Calculated properties

Crystal  Space group  System  Theory  Remark  Isotropic ²⁷Al HFCC [MHz]  Axial part b of the aluminum-27 hyperfine interaction (A∥ = A_iso + 2b) [MHz]
α-Al2O3  R-3c  F on O's site next to Ga on Al's site, charge 0, spin 1/2, about C1 symmetry, nucleus: Al with 6 O at 1.82 to 1.99 Å, 3.62 Å from the atom with the most spin  HSE  this charge is never the stable one; the isotropic part lacks core polarization  12.3  0.77